compound  case  method  remark  ¹⁷O quadrupolar coupling constant C_Q [MHz]
InGaZnO4 (amorphous)  O atom (bonded to 2 Ga; to 1 In and 2 Ga without the defect; 2.68 Å from the defect) at an O vacancy holding one H (charge -1; as H on metal; the missing O was bonded to 2 In, 1 Ga and 1 Zn; nearest metals Zn at 1.6 Å, Ga at 2.2 Å, In at 2.4 Å, Ga at 3.1 Å and In at 3.3 Å)  HSE06 on r2SCAN geometries  such values missed their lab check; a learned potential made the glass; metals trap two of the electrons, and in HSE06 such forms are almost never as stable as charge +1; the sign means little, as η is near 1  -4.93